Simulation summary

Task: estimate the r2SCAN result for AcRhSnO6 [P-31c, No. 163].
Answer: atomic volume 14.6 Å^3/atom

Q: What does r2SCAN give for La2NiCuCd4 [Amm2]?
A: The average Bader charge of La is 1.35 e, the average Bader charge of Ni is -0.65 e, the average Bader charge of Cu is -0.60 e and the average Bader charge of Cd is -0.36 e.

Task: estimate the r2SCAN result for Pd3AuSn6 [R-3m].
Answer: average Bader charge of Pd -0.75 e, average Bader charge of Au -0.71 e and average Bader charge of Sn 0.49 e

Task: estimate the r2SCAN result for HfSn [P213, No. 198] (remark: elastically unstable).
Answer: mass density 11 g/cm3

Task: estimate the r²SCAN+U result for CaW2O6 [C2/m, No. 12].
Answer: linear pressure coefficient of E_g -15.1 meV/GPa, calculated ∂E_g/∂(ln V) 1.41 eV, calculated V(∂E_g^dir/∂V) 1.39 eV, slope of ln(magnetic moment) vs. ln(volume) 0.11 and bulk modulus (K) 93.6 GPa

Task: estimate the r2SCAN result for Sn-119 Moessbauer spectrometry of SnF3 [P42/mcm, No. 132].
Answer: mean IS (vs. CaSnO3 or SnO2) 2.20 mm/s

Q: What does r2SCAN give for pyrochlore Bi2Ir2O7?
A: The average Bader charge of Bi is 2.00 e, the average Bader charge of Ir is 1.77 e and the average Bader charge of O is -1.07 e.

Task: estimate the r2SCAN result for Mg4PtAg2 [R-3m, No. 166].
Answer: density of states at the Fermi level with spin-orbit coupling 0.35 per eV per atom

Task: estimate the HSE06 result for CsLiReBr6 [P-31c].
Answer: calculated minimum direct energy gap 2.87 eV

Q: What does r2SCAN give for YScO2(O2) [Cm, No. 8]?
A: The elastic modulus c46 is 10.9 GPa.

Task: estimate the r2SCAN result for Y2HfCo2 [Immm, No. 71].
Answer: elastic modulus c11 106 GPa, elastic modulus c12 73.0 GPa, elastic modulus c13 61.9 GPa, elastic modulus c22 135 GPa, elastic modulus c23 29.4 GPa and elastic modulus c33 124 GPa

Q: What does r²SCAN+rVV10 give for C10H15Cl2N3Zn [P-1, No. 2]?
A: The average Bader volume of N is 11.8 Å3, the average Bader volume of H is 6.4 Å3, the average Bader volume of Zn is 10.9 Å3, the average Bader volume of C is 9.4 Å3 and the average Bader volume of Cl is 33.8 Å3.